Calculated properties

rev-vdW-DF2 run on α-cristobalite SiO2(101) slab bearing 4.9 single silanols (≡Si-OH) per square nanometer of surface, band of the antisymmetric Si-C stretch of CH3 bonded to Si (mixed with the motion of the slab's own bonds; rock of CH3 bonded to Si; 2 modes per cell) at the reacting site before the step O-SiMe3* + AlMe3 → O-AlMe2* + SiMe4 (earlier: SiMe3(NMe2) binds at O-H and loses NMe2 as HNMe2), 1.6 nm² cell finished: mean length of the stretching bonds = 1.870 Å